Computed values

## Na3CuSe2 [R-3c]
r²SCAN+rVV10 results
average Bader charge of Na: 0.84 e
average Bader charge of Cu: 0.06 e
average Bader charge of Se: -1.29 e

## Pd₆NiMn₂ [#69]
DFT (r2SCAN) results
average Bader charge of Mn: 0.89 e
average Bader charge of Ni: 0.15 e
average Bader charge of Pd: -0.32 e

## SrAg3In6 [P21/m]
DFT (r2SCAN) results
average Bader charge of Sr: 1.34 e
average Bader charge of Ag: -0.49 e
average Bader charge of In: 0.02 e

## BiPuO4 [I41/amd]
r²SCAN+U results
average Bader charge of Bi: 2.15 e
average Bader charge of Pu: 2.55 e
average Bader charge of O: -1.18 e

## MgZr2In5 [Pbam]
DFT (r2SCAN) results
average Bader charge of Mg: 1.49 e
average Bader charge of Zr: 1.02 e
average Bader charge of In: -0.71 e

## ZnPt₂Pd [#123]
DFT (r2SCAN) results
average Bader charge of Pd: 0.11 e
average Bader charge of Pt: -0.40 e
average Bader charge of Zn: 0.69 e

## IrBrCl₆ [#15]
r²SCAN+rVV10 results
average Bader charge of Ir: 1.35 e
average Bader charge of Br: 0.27 e
average Bader charge of Cl: -0.27 e

## Li2BaSiO4 [P63cm]
DFT (r2SCAN) results
average Bader charge of Li: 0.89 e
average Bader charge of Ba: 1.62 e
average Bader charge of Si: 3.29 e
average Bader charge of O: -1.67 e

## RuCu₂Ac₃O₉ [#12]
r²SCAN+U results
average Bader charge of Cu: 1.21 e
average Bader charge of Ac: 2.29 e
average Bader charge of Ru: 2.06 e
average Bader charge of O: -1.26 e

## OsBa₃N₃ [#176]
DFT (r2SCAN) results
average Bader charge of Ba: 1.24 e
average Bader charge of Os: 0.76 e
average Bader charge of N: -1.45 e

## TlCs₄Cl₆ [#148]
r²SCAN+rVV10 results
average Bader charge of Cs: 0.86 e
average Bader charge of Tl: 1.02 e
average Bader charge of Cl: -0.75 e

## Tl2MnI2Br4 [C2/m]
r²SCAN+U+rVV10 results
average Bader charge of Tl: 0.71 e
average Bader charge of Mn: 1.33 e
average Bader charge of I: -0.30 e
average Bader charge of Br: -0.54 e

## Au₃Cs₈Cl₄F [#166]
r²SCAN+rVV10 results
average Bader charge of Cs: 0.83 e
average Bader charge of Au: -0.77 e
average Bader charge of Cl: -0.85 e
average Bader charge of F: -0.90 e

## URb₂GeTe₄ [#10]
r²SCAN+rVV10 results
average Bader charge of Rb: 0.77 e
average Bader charge of U: 1.78 e
average Bader charge of Ge: 0.56 e
average Bader charge of Te: -0.97 e

## V12RhSi3 [Pmmm]
DFT (r2SCAN) results
average Bader charge of V: 0.53 e
average Bader charge of Rh: -1.98 e
average Bader charge of Si: -1.48 e

## Sr2OSe [P21/c]
r²SCAN+rVV10 results
average Bader charge of Sr: 1.51 e
average Bader charge of O: -1.52 e
average Bader charge of Se: -1.50 e